Simulation summary

BeCdSSe (No. 156); DFT (PBEsol); lowest optical-branch frequency at the BZ center (negative for an imaginary mode) 29.60 cm^-1; mean clamped-ion dielectric constant 6.257; static refractive index n(0) averaged over directions 2.501; refractive index difference n<sub>e</sub> − n<sub>o</sub> 0.133